Computed values

formula & symmetry & theory & result \\
\hline
Sc4Ti4SiGe3 & I4mm & r²SCAN & heat of formation -0.79 eV per atom \\
monoclinic K$_{3}$RbGe$_{2}$As$_{4}$ & Cm & r²SCAN & shortest center-to-vertex distance in the Rb coordination polyhedron 3.482 Å; largest Rb–ligand distance in the first coordination shell 3.650 Å \\